Computed values

formula; system; functional; remark; result
HCl-adsorbed β-Si3N4(10-10) (6.8 molecules/nm², initially bare); periodic surface cell, 1.32 nm² in area; r2SCAN+rVV10; a rebuilt layer, which a real surface needn't reach; "mean net atomic charge (Bader) before modification, surface N that gains 1 added H neighbours -2.32 e; mean net atomic charge (Bader) after modification, surface N with 1 added H neighbours -2.02 e; mean N–Si back-bond length before modification, for back bonds that stay intact, surface N bonded to 1 of the added H 1.663 Å; d_bb(N–Si), mean over intact back bonds, after modification, surface N bonded to 1 added H 1.704 Å"
initially bare bixbyite In2O3(111), after adsorbing 5.1 HCl per nm²; 1.78 nm² cell; r2SCAN+rVV10; a rebuilt layer, which a real surface needn't reach; "mean net atomic charge (Bader) before modification, surface O that gains 1 added H neighbours -1.24 e; mean net atomic charge (Bader) after modification, surface O with 1 added H neighbours -1.27 e; mean O–In back-bond length before modification, for back bonds that stay intact, surface O bonded to 1 of the added H 2.127 Å; d_bb(O–In), mean over intact back bonds, after modification, surface O bonded to 1 added H 2.246 Å"
rearranged model of OH-containing a-SiO2 with HCl adsorbed at an areal density of 2.8 nm⁻²; periodic surface cell, 1.45 nm² in area; r2SCAN+rVV10; "a rebuilt layer, which a real surface needn't reach; one patch of a glass that a learned potential made"; "mean net atomic charge (Bader) before modification, surface O that gains 1 added H neighbours -1.69 e; mean net atomic charge (Bader) after modification, surface O with 1 added H neighbours -1.49 e; mean O–Si back-bond length before modification, for back bonds that stay intact, surface O bonded to 1 of the added H 1.637 Å; d_bb(O–Si), mean over intact back bonds, after modification, surface O bonded to 1 added H 1.614 Å"
rearranged model of OH-containing a-Al2O3 with HCl adsorbed at an areal density of 7.2 nm⁻²; periodic surface cell, 1.11 nm² in area; r2SCAN+rVV10; "a rebuilt layer, which a real surface needn't reach; one patch of a glass that a learned potential made"; "mean q_Bader(Al) before modification, lifted surface Al bonded to 3 added Cl atoms 2.57 e; ⟨q_Bader⟩ after modification, lifted surface Al bonded to 3 added Cl 2.50 e; ⟨d(Al–O)⟩ before modification (unbroken back bonds, lifted surface Al bound to 3 added Cl) 1.832 Å; average length of the remaining back bonds to O on the modified surface, for lifted surface Al binding 3 added Cl 1.787 Å"